{"compound": "gas-phase abstraction Sc(Me-amd)3 + OH → Sc(CH3NC(CH3)NCH2)(Me-amd)2 + H2O", "system": "Me-amd: N,N'-dimethylacetamidinate", "method": "ωB97X-D3(BJ)", "length of the reacting C–H bond in the first reactant [Å]": 1.11, "MBO(C–H) for the reacting bond in the first reactant": 0.95, "Hirshfeld charge of Sc in the first reactant [e]": 0.50, "Hirshfeld charge of the reaction-site C atom in the first reactant [e]": -0.06}
{"compound": "wurtzite AlN", "system": "nitrogen-site selenium, net spin 0 μB at charge +1 and 1 μB at charge 0", "method": "HSE06", "remark": "such energies were too low in their lab check", "optical ionization energy (vertical) for electron detrapping from charge 0 [eV]": 1.75, "vertical emission energy for radiative hole capture at charge state 0 [eV]": 3.84}
{"compound": "planar-constrained hexagonal h-Zn0.67Mg0.33O doped with Ce on 4.17% of cation sites and charge-balanced by 4.17% cation vacancies", "system": "stress-free, one quasi-random Zn28Mg16Ce2O48 cell", "method": "HSE06 on r2SCAN+rVV10 geometries", "remark": "not checked against measurements", "energy difference from the wurtzite phase, E − E_wurtzite [meV per formula unit]": 43.7}
{"compound": "fluorine-terminated bixbyite-type In2O3(111) with a F surface density of 3.4 nm⁻²", "system": "ligand transfer F* + AlCl(CH3)2 → Cl* + AlF(CH3)2, which hands Cl to a top In atom (originally bonded to 3 O and 3 F), 1.78 nm² cell", "method": "rev-vdW-DF2//r2SCAN+rVV10", "remark": "r2SCAN+rVV10 missed its lab check on barriers; a higher saddle may lie on the way; a lower path may exist; the reagent may bind far more strongly at the surface's O; the saddle may be that of another motion", "energy barrier from the adsorbed state [eV]": 1.24}
{"compound": "Co", "space_group": "Fm-3m, #225", "system": "Mn_Co + O_i defect complex, 108-site supercell", "method": "r2SCAN", "remark": "not checked against measurements; r2SCAN overstates cobalt's moment; the functionals find different magnetic states; only an order of magnitude, with no vibrational entropy", "log10 of the equilibrium association constant K = [XY]/([X][Y]) in dilute solution at 100 °C (pair and free-solute concentrations per host atom)": 4.7, "log10 of the equilibrium association constant K = [XY]/([X][Y]) in dilute solution at 400 °C (pair and free-solute concentrations per host atom)": 2.9}
{"compound": "diamond (C)", "system": "aluminum-vacancy pair (Al(C)–V(C)), net spin 2 μB at charge -1 and 1 μB at charge -2", "method": "HISS", "remark": "such values missed their lab check", "vertical optical emission energy, conduction band to defect, charge -1 before capture [eV]": 2.62, "optical ionization energy (vertical) for electron detrapping from charge -2 [eV]": 3.03, "vertical emission energy for radiative hole capture at charge state -2 [eV]": 2.99, "vertical hole photoionization energy of the defect in charge state -1 [eV]": 3.40}
{"compound": "amorphous indium gallium zinc oxide with an atomic ratio of In:Ga:Zn = 10:1:1", "system": "O atom (bonded to 2 In, 1 Ga and 1 Zn at 1.89 to 2.42 Å), defect-free, quenched sample 6", "method": "r2SCAN", "remark": "such values missed their lab check; a learned potential made the glass", "oxygen-17 quadrupolar coupling C_Q [MHz]": 4.05, "EFG tensor asymmetry": 0.75}
{"compound": "zinc-blende GaAs", "space_group": "F-43m, #216", "system": "tellurium-vacancy pair (Te(As)–V(As)), net spin 1 μB at charge +1 and 0 μB at charge 0", "method": "DD-r2SCAN", "remark": "one charge is never the lowest (negative U); other motions may carry the capture; one vibration describes it poorly; from an extrapolated curve; such barriers missed their lab check, and real ones can be far lower", "Marcus barrier height for electron trapping at the defect with charge +1 [eV]": 0.12}
{"compound": "diamond-cubic Ge", "space_group": "Fd-3m", "system": "Sb on Ge's site next to a vacancy of Ge, at the measured lattice, charge 0, spin 1/2, about Cs symmetry, nucleus: Sb with 3 Ge at 2.64 to 2.66 Å, part of the defect, 3.56 Å from the atom with the most spin", "method": "HSE06", "remark": "the isotropic part lacks core polarization", "isotropic part of the ¹²¹Sb hyperfine tensor [MHz]": 325, "axial component (A∥ − A_iso)/2 of the antimony-121 hyperfine tensor [MHz]": -12.7}
{"compound": "RhAl", "space_group": "Pm-3m, #221", "system": "in tension along [100], other stresses relaxed", "method": "r2SCAN", "remark": "past the first instability in r2SCAN", "volume change at 57.5% tensile strain [%]": 24.0, "volume change at 60% tensile strain [%]": 25.3, "volume change at 62.5% tensile strain [%]": 26.6}
{"compound": "gaseous Y(NH2)2", "system": "name: diamidoyttrium", "method": "binary-encounter-Bethe (BEB) theory on G0W0 levels//ωB97X-D3(BJ)", "remark": "not checked against measurements", "8 eV total electron ionisation (EI) cross-section [Å²]": 1.15, "10 eV total electron ionisation (EI) cross-section [Å²]": 2.12, "12 eV total electron ionisation (EI) cross-section [Å²]": 3.24, "15 eV total electron ionisation (EI) cross-section [Å²]": 4.92, "20 eV total electron ionisation (EI) cross-section [Å²]": 7.27, "30 eV total electron ionisation (EI) cross-section [Å²]": 9.87}
{"compound": "reaction Pt(CH3)3(Cp)* → Pt(cyclo[CCHCHCHCH])(CH3)3* + H* on Si-terminated PtSi(011) (axes b < a < c) precovered with 3.8 N(CH3)2 per nm²", "system": "1.58 nm² cell", "method": "rev-vdW-DF2", "remark": "this method missed its lab check on clean surfaces' barriers", "reaction barrier measured from the adsorbed reactant [eV]": 1.03, "ETS − E(gas-phase reactant) [eV]": 0.52}
{"compound": "reaction Cu(hfac)(cod)* → Cu(cod)* + hfac* on Al-terminated θ-CuAl2(001) precovered with 3.8 CH3 per nm²", "system": "1.83 nm² cell, cod: 1,5-cyclooctadiene, hfac: hexafluoroacetylacetonate", "method": "rev-vdW-DF2", "remark": "this method missed its lab check on clean surfaces' barriers; the surface itself rearranges; a bond is so stretched that an adsorbate may be little more than its pieces; an adsorbed state may be short-lived; it may split as it lands; the search may have missed a lower arrangement of the layer", "reaction barrier measured from the adsorbed reactant [eV]": 0.37}
{"compound": "zircon-type ZrSiO4", "system": "lanthanum-hydrogen pair (La(Zr)–H(i)), in its lowest form at each charge", "method": "HSEsol", "remark": "the supercell may bias an open shell's anisotropy; not checked against measurements", "dΔE_f/dε for (001) in-plane biaxial strain (positive in tension), q = +2, εF = 0 at the VBM [meV/%]": -259, "strain derivative of the defect formation energy for uniaxial stress along [100] (tensile strain positive), charge state +2, EF at the VBM, minimum over defect orientations [meV/%]": -141, "max ∂E_form/∂ε for [100] uniaxial stress, tension positive, maximum taken over orientations, charge state q = +2, εF = VBM [meV/%]": -105}
{"compound": "alpha-quartz SiO2", "space_group": "P3_221, #154", "system": "gallium-copper pair (Ga(Si)–Cu(i)), charge -1, spin 1/2, about C1 symmetry, nucleus: O with 2 Si at 1.62 Å, 3.0 Å from the atom with the most spin", "method": "DD-PBE0 on HSE06 geometries", "remark": "this charge is never the stable one", "¹⁷O hyperfine coupling (Axx + Ayy + Azz)/3 [MHz]": -17.0, "axial component of the ¹⁷O hyperfine tensor, (A∥ − A_iso)/2 [MHz]": -1.86, "electric quadrupole interaction constant eQV_zz/h of O-17 [MHz]": -5.72, "spin-up minus spin-down electron count in the atom's Voronoi cell [electrons]": 0.022}
{"compound": "reaction Cu(Cp)* → Cu(cyclo[CCHCHCHCH])* + H* on Cu(111)", "method": "rev-vdW-DF2", "remark": "this method puts whole depositions too far uphill; an adsorbate's ring lies on the surface, and has nearly left its metal", "surface reaction energy ΔE, each adsorbate in its own cell [eV]": 0.73}
{"compound": "hydroxylated (111) surface of bixbyite-type Y2O3 with a bridging OH coverage of 3.1 nm⁻²", "system": "C atom (in C2H6In; bonded to 3 H and In; C-In 2.17 Å) of the adsorbed product of the step O-H* + InMe3 → O-InMe2* + CH4, coverage 0.52 per nm²", "method": "r2SCAN ΔSCF on r2SCAN+rVV10 geometries", "remark": "not checked against measurements; the product may have lower forms", "C 1s core-level shift relative to C bonded to 3 H and In in gas-phase InMe3 [eV]": -1.67, "initial-state contribution to the C 1s core-level binding-energy shift relative to C bonded to 3 H and In in gaseous InMe3 [eV]": -0.65, "screening part of the carbon 1s chemical shift, ref. C bound to 3 H and In in gaseous TMIn [eV]": -1.02}
{"compound": "6-atom Bi cluster on clean Si(100), p(2×2) asymmetric-dimer reconstruction", "system": "lowest form found, unreacted with the surface", "method": "HSE06+D3(BJ)//r2SCAN+rVV10", "remark": "the same calculation in r2SCAN+rVV10 missed its lab check", "per-atom dissociation energy of the supported cluster into isolated adatoms [eV]": 0.66, "average energy per atom needed to remove all atoms of the cluster from the surface to vacuum as free atoms [eV]": 3.50, "splitting energy into 4-atom + 2-atom adsorbed clusters [eV]": 0.01}
{"compound": "4H-SiC", "space_group": "P63mc", "system": "interstitial Ta, 4H polytype, charge +2, spin 1/2, about Cs symmetry, nucleus: Si with 3 C at 1.76 to 1.92 Å and 1 Ta at 2.26 Å, 2.26 Å from the atom with the most spin", "method": "r2SCAN on HSE06 geometries", "spin-up minus spin-down electron count in the atom's Voronoi cell [electrons]": -0.018}
{"compound": "single tantalum adatom at an A-type step, with its square microfacet, on Au(111)", "method": "r2SCAN+rVV10", "remark": "the adatom is metastable, as it's lower once it enters or rearranges the surface", "closest Au contact distance at the base of the step [Å]": 2.58, "adatom Bader charge at the step's foot [e]": 1.47, "magnitude of the Hirshfeld spin moment at the step's foot [μ_B]": 0.81}
{"compound": "CHOH on Ru(0001) with 9.8 preadsorbed O atoms per nm²", "system": "1.02 nm² cell", "method": "r2SCAN+rVV10//rev-vdW-DF2", "remark": "the same calculation in rev-vdW-DF2 missed its lab check on clean surfaces; an adsorbed state may be short-lived", "change in E_ads with respect to the pristine surface (positive = less strongly bound) [eV]": 0.22}
{"compound": "bare InP(110) surface", "system": "etch step *PH2 + *PH → *P + PH3(g) (PH3 forming from PH2 and a neighbouring PH; once the site has reacted with 3 HF), 1.47 nm² cell", "method": "ωB97M-V//r2SCAN+rVV10", "remark": "not checked against measurements; a higher saddle may lie on the way; the initial surface may have a lower form; the reference surface relaxed to a lower form; the saddle covers only a later part of the step", "ΔE‡ [eV]": 1.59}
{"compound": "copper substituting for silicon at the Σ5 (210)[001] symmetric tilt grain boundary in fluorite NiSi2", "system": "substituting for Si 0.2 Å from the boundary plane, one solute atom per 1.30 nm²", "method": "r2SCAN", "remark": "not checked against measurements", "impurity segregation energy with respect to a substitutional lattice site in bulk NiSi2 (negative if bound) [eV]": 0.09}
{"compound": "a Si vacancy near the interface of HfO2/SiO2 on Si0.75Ge0.25(001) strained to Si", "system": "1.6 Å into the Si0.75Ge0.25 from interface 4, the lower (001) face of Si0.75Ge0.25 against SiO2, at a site bonded to 4 Si", "method": "TASK", "remark": "one site in one model; includes a wider rearrangement of the stack; not converged with the cell's size; the same calculation in HSE06 missed its lab check", "0/-1 CTL relative to the Si0.75Ge0.25 VBM [eV]": 0.35}
{"compound": "(Sr, Nb):ZrO2, antipolar orthorhombic Pbca, Sr/(all cations) = 6.25%, Nb/(all cations) = 12.5%", "system": "stress-free, one quasi-random Zr26Nb4Sr2O64 cell", "method": "PBEsol", "remark": "not checked against measurements", "shortest pseudocubic lattice parameter [Å]": 5.034, "middle pseudocubic lattice parameter [Å]": 5.088, "longest cell edge in the pseudocubic setting [Å]": 5.260}
{"compound": "the gas-phase ligand exchange MoHCl4 + SiH4 → MoH2Cl3 + SiH3Cl", "method": "ωB97X-D3(BJ)", "ΔS_rxn at 298 K and 1 bar [J/(mol K)]": 28.0, "ZPE correction to ΔH_rxn [kJ mol⁻¹]": -2.1}
{"compound": "rhombohedral LaAlO3", "space_group": "R-3c", "system": "Bi on Al's site, net spin 1 μB at charge +1 and 0 μB at charge 0", "method": "DD-r2SCAN", "remark": "one charge is never the lowest (negative U); such values missed their lab check", "photoluminescence linewidth at 0 K for recombination of a conduction-band electron with the defect in charge state +1 [eV]": 0.45, "full width at half maximum of the emission band at 0 K for hole capture at charge 0 [eV]": 0.50}
{"compound": "amorphous In-Zn-O with In:Zn = 1:2", "system": "O atom (neighbours Zn at 2.01 Å (which has 4 O), Zn at 2.04 Å (5 O), Zn at 2.09 Å (4 O), In at 2.21 Å (5 O)), defect-free, quenched sample 4, 1 eV broadening, energy scale calibrated to ZnO's measured peak", "method": "r2SCAN with a full core hole", "remark": "not checked against measurements; a learned potential made the glass", "maximum cross-section σ_max of the 1st of 3 O K-edge absorption peaks [Mb]": 1.03, "X-ray absorption cross-section σ at the 2nd of 3 O K-edge peaks [Mb]": 1.10, "O K-edge XAS peak height (absolute cross section, 3rd of 3 peaks) [Mb]": 0.39}
{"compound": "Sc-doped GaP (F-43m, 7.7×10²⁰ cm⁻³, 3.12% of Ga sites substituted)", "system": "periodic array of neutral dopants, at the undoped r2SCAN lattice, no spin-orbit coupling", "method": "r2SCAN", "remark": "not checked against measurements", "shift of the valence band maximum on doping, referenced to the host atomic cores [eV]": -0.067, "unfolded spectral weight of the valence band maximum [%]": 97, "Sc contribution to the valence band maximum [%]": 3.4, "CBM shift upon doping, with host-core alignment [eV]": -0.129, "band-unfolding weight of the CBM state [%]": 71, "Sc contribution to the conduction band minimum [%]": 29}
{"compound": "nucleophilic cleavage by F⁻ of the Si–N bond in the Si(NH2)2(OH)-NHSiH3 cluster model of Si3N4 in aqueous media", "system": "2 further explicit waters, etchant at 1 mol/L, associative path", "method": "ωB97M-V/C-PCM//B3LYP-D4", "remark": "this method missed its lab check; the change with temperature is unreliable; ωB97M-V's Si-N barriers are far below those from measured etch rates", "log10 of the pseudo-first-order Eyring rate constant per bond in s⁻¹ at 80 °C and 1 mol/L etchant": 0.9}
{"compound": "HfSSe (S/Hf/Se, bottom to top) atop monolayer SnS2, AbC BaC stacking", "system": "sites lettered from the bottom, anions in capitals, strained to a common lattice", "method": "rev-vdW-DF2", "remark": "not checked against measurements", "VB edge position relative to E_vac on the upper side [eV]": -5.927, "conduction band minimum relative to the top vacuum level [eV]": -5.462}
{"compound": "single H trapped at an O vacancy in amorphous In–Sn–O with an In:Sn cation ratio of 1:1", "method": "HSE06 (relaxed in HSE06)", "remark": "a learned potential made the glass; not checked against measurements", "SD over sites of the lowest one-hop barrier from H on a metal to a hydroxyl, charge state +1 [eV]": 0.18}